1. Ti on Te's site in free-standing monolayer 2H-MoTe2: r2SCAN+rVV10 (remark: not checked against measurements) formation energy when neutral (from hcp Ti and solid Te) 2.06 eV
2. Cl_S in free-standing monolayer 2H-WS₂ under 4% biaxial tensile strain: rev-vdW-DF2 (remark: depends on the cell's size; not checked against measurements) charge-neutral formation energy with respect to Cl₂ gas and α-sulfur 1.21 eV